Calculated properties

| crystal | system | functional | remark | quadrupole coupling C_Q of ⁶⁷Zn [MHz] |
|---|---|---|---|---|
| amorphous Ga-Zn-O with Ga:Zn = 1:2 | Zn atom (bonded to 4 O; 2.60 Å from the defect) at interstitial H (charge -1; as a hydroxyl; nearest metals Zn at 2.4 Å, Zn at 2.5 Å, Zn at 2.6 Å, Zn at 2.6 Å and Ga at 3.2 Å) | LAK on r²SCAN geometries | such values missed their lab check; a learned potential made the glass; metals trap two of the electrons, and in HSE06 such forms are almost never as stable as charge +1; includes a lasting rearrangement of the glass | 39.4 |